| Formula | System | Functional | Remark | Result |
|---|---|---|---|---|
| thermal ALD of Ni onto the Ni(111) surface, Ni(EtCp)2 pulse then N2O pulse | doses: 10 Pa for 2 s then 100 Pa for 10 s, with 5 s purges | a mean-field microkinetic model on r2SCAN+rVV10//rev-vdW-DF2 (worse than guessing on published processes) | this model missed its lab check; the model has no sink for the precursor's carbon, so any that stays limits growth; no growth of Ni, with solid C favoured; that may be false, as this functional puts deposition too far uphill | net GPC (Ni, 100 °C) 0.00 atoms/nm² |
| thermal ALD of NiSi on Ni/Si-terminated NiSi(010) (axes b < a < c) from Ni(Me-amd)2, then SiH3CH3 | doses: 10 Pa for 2 s then 100 Pa for 10 s, with 5 s purges, Me-amd: N,N'-dimethylacetamidinate | a mean-field microkinetic model on r2SCAN+rVV10//rev-vdW-DF2 (worse than guessing on published processes) | this model missed its lab check; growth from the precursor alone may be false; the precursor already loosens a ligand as it lands; the model has no sink for the precursor's carbon, so any that stays limits growth; saturation is unsure, as dense layers rebuild the surface; self-limited growth, off the film's composition, with solid C favoured; the amount may depend on the film's assumed reach | net GPC (Ni, 200 °C) 7.7 atoms/nm²; net GPC (Si, 200 °C) 4.9 atoms/nm² |